When NbPd2Pt in Pmmn is calculated with DFT-r2SCAN, the Nb-4d N(E$_{F}$) per eV per Nb atom is 0.90, the Pd-4d N(E$_{F}$) per eV per Pd atom is 0.25 and the Pt-5d N(E$_{F}$) per eV per Pt atom is 0.32.

When NbTiRbO$_{5}$ in No. 62 is calculated with DFT-r2SCAN, the formation energy is -2.98 eV/atom.

When NbMgYBaO$_{6}$ in No. 1 is calculated with DFT-r2SCAN, the convex hull distance ΔE$_{hull}$ is 87 meV atom⁻¹, the cohesive energy E$_{c}$ is 6.39 eV/atom and the mass per unit volume is 5.70 g/cm3.

We ran r2SCAN+rVV10 shifted to the HSE06 gap on monoclinic KBiSn₂F₈ in P2/m, #10 and found that its energy at which direct absorption first reaches 1 per micrometre is 4.15 eV, its calculated absorption onset relative to the band gap is 0.10 eV, its energy at which direct absorption first reaches 10 per micrometre is 4.48 eV, its α$_{dir}$(589 nm) is 0.00 per μm and its maximum theoretical PV efficiency for a 0.5-micrometer-thick absorber (direct absorption only) is 0.0 %.

When C$_{12}$H$_{8}$Cl$_{2}$FeN$_{4}$ in No. 14 is calculated with r2SCAN+rVV10, the elastic stiffness constant C$_{44}$ is 8.8 GPa, the elastic stiffness constant C$_{55}$ is 0.9 GPa, the elastic stiffness constant C$_{66}$ is 3.3 GPa, the elastic stiffness constant C$_{15}$ is 0.7 GPa, the elastic stiffness constant C$_{25}$ is -0.1 GPa and the elastic stiffness constant C$_{35}$ is 2.7 GPa.

When Al$_{5}$CuPd$_{4}$ in No. 123 is calculated with DFT-r2SCAN, the formation energy is -0.76 eV/atom.

When SnLa$_{2}$Si$_{2}$ in No. 65 is calculated with DFT-r2SCAN, the Si-site V$_{zz}$ is -3.00 ×10²¹ V/m² and the EFG asymmetry parameter η at the Si site is 0.48.

When GaCo$_{2}$ in No. 139 is calculated with DFT-r2SCAN, the Co-3d N(E$_{F}$) per eV per Co atom is 0.85, the Ga-4s N(E$_{F}$) per eV per Ga atom is 0.040 and the Ga-4p N(E$_{F}$) per eV per Ga atom is 0.19.

We ran r2SCAN+rVV10 on BiAuK$_{2}$ in No. 63 and found that its average Bader charge of K is 0.75 e, its average Bader charge of Au is -0.70 e and its average Bader charge of Bi is -0.80 e.

When Y$_{3}$AsS$_{6}$ in No. 36 is calculated with DFT-r2SCAN, the electron effective mass m$_{e}$* along the a direction is 1.1 m0, the effective electron mass in the c direction is 2.4 m0 and the electron effective mass along [010] is 3.1 m0.

We ran r2SCAN+rVV10 on monoclinic Na₃ScCr₂Te₆ in C2/m, #12 and found that its magnitude of the Cr spin magnetic moment with spin-orbit coupling is 3.20 μ_B.

When VTiCuS$_{4}$ in No. 51 is calculated with DFT-HSE06, the calculated band gap is 0.27 eV.

We ran DFT-r2SCAN on Ru$_{2}$NaK$_{3}$O$_{8}$ in No. 15 and found that its conduction-band effective mass is 37.00 m0.

When RbYScBr6 in P-31c is calculated with r2SCAN+rVV10, the conduction-band effective mass is 5.00 m0.

When Fr3AuS2 in R-3c is calculated with r2SCAN+rVV10, the NN Au–S separation is 2.32 Å and the NN Fr–S separation is 3.54 Å.

We ran DFT-r2SCAN on RuMo$_{8}$ in No. 139 and found that its first-neighbor distance r(Mo–Mo) is 2.68 Å and its NN Mo–Ru separation is 2.73 Å.

We ran DFT-r2SCAN on Ag$_{4}$Mg$_{2}$La$_{3}$ in No. 12 and found that its occupation n_5d per La atom is 2.5, its La 5d-band center vs. E$_{F}$ (occupied states) is -1.64 eV, its occupation n_4f per La atom is 0.1, its La 4f-band center vs. E$_{F}$ (occupied states) is -1.42 eV, its occupation n_4d per Ag atom is 9.8 and its Ag 4d-band center vs. E$_{F}$ (occupied states) is -5.13 eV.

When GeSF$_{2}$ in No. 52 is calculated with r2SCAN+rVV10, the NN Ge–F separation is 1.72 Å and the NN Ge–S separation is 2.20 Å.

We ran DFT-r2SCAN on HfNbAl2 in P4/mmm and found that its ε$_{2}$ at 0.5 eV excluding the intraband (Drude) term is 40, its ε$_{2}$ at 0.75 eV excluding the intraband (Drude) term is 45, its ε$_{2}$ at 1 eV excluding the intraband (Drude) term is 32, its ε$_{2}$ at 1.25 eV excluding the intraband (Drude) term is 26, its ε$_{2}$ at 1.5 eV excluding the intraband (Drude) term is 23 and its ε$_{2}$ at 2 eV excluding the intraband (Drude) term is 13.

When CrNi$_{3}$Se$_{4}$ in No. 215 is calculated with DFT-r2SCAN, the Ni-site V$_{zz}$ is -0.70 ×10²¹ V/m², the EFG asymmetry parameter η at the Ni site is 0.69, the abs(C$_{Q}$) for Ni is 2.73 MHz, the Ni NQR frequency ν$_{NQR}$ (highest line) is 1.47 MHz, the Cr-site V$_{zz}$ is -0.43 ×10²¹ V/m² and the EFG asymmetry parameter η at the Cr site is 0.00.

When AgMg$_{3}$Sc in No. 62 is calculated with DFT-r2SCAN, the density of states at the Fermi energy is 0.61 per eV per atom.

When Zn$_{2}$MgCaH$_{8}$ in No. 147 is calculated with DFT-r2SCAN, the formation energy is -0.20 eV/atom.

When MnNa$_{3}$Cl$_{6}$ in No. 14 is calculated with DFT-HSE06, the max. abs. magnetic moment per Mn atom (within atomic spheres) is 3.76 μ_B.

We ran DFT-HSE06 on CrFeO$_{2}$Cl$_{2}$ in No. 25 and found that its max. abs. magnetic moment per Fe atom (within atomic spheres) is 3.96 μ_B and its max. abs. magnetic moment per Cr atom (within atomic spheres) is 2.47 μ_B.